(001)-oriented CrNiO8Pr2Sr2 surface (space group Amm2) by band alignment (HSE06, as a correction to r²SCAN+rVV10) (remark: the crystal distorts in a learned potential; 4f levels left out) → lower of the electron and hole barrier heights from silicon calculated with HSE06 -1.21 eV, hole barrier height from Si (HSE06, most stable facet) -1.21 eV, electron barrier height Φ_e from Si at the most stable surface calculated with HSE06 1.84 eV
ScTa4C4 (space group I4/m) by r²SCAN → D_calc 12.03 g cm⁻³, E_hull (compound itself excluded from the hull) 1 meV/atom, atomization energy per atom 8.12 eV per atom, density of states at the Fermi energy 0.18 per eV per atom
GeSiTe3 (space group P21/c) by r²SCAN+rVV10 → D_calc 5.15 g cm⁻³, E_hull (compound itself excluded from the hull) 59 meV/atom, atomization energy per atom 3.30 eV per atom
Ba3PdCd3 (space group Imm2) by GGA-PBEsol → D_calc 6.02 g cm⁻³, E_hull (compound itself excluded from the hull) 29 meV/atom, density of states at the Fermi energy 0.68 per eV per atom